formula & system & method & remark & shortest bond length O-Zr [Å] & longest bond length O-Zr [Å] & bond length O-Zn (to the adsorbate) [Å] \\
\hline
hydroxylated monoclinic ZrO$_{2}$($\bar{1}$11) slab carrying 2.3 terminal OH groups, 2.3 bridging OH groups and 2.3 H$_{2}$O molecules per square nanometer of surface & surface O atom (bonded to 3 Zr, and to Zn of the adsorbate; 1.9 Å below the adsorbate-free surface's top heavy atom) beside the adsorbed product of the step O-H* + ZnEt2 → O-ZnEt* + C2H6, θ = 0.75 nm⁻² & r2SCAN+rVV10 & the product may have lower forms & 2.10 & 2.30 & 2.26 \\